DFT results

crystal & space group & functional & volume [Å^3/atom] \\
\hline
In$_{2}$TeS$_{4}$ & I4/m & r2SCAN & 26.7 \\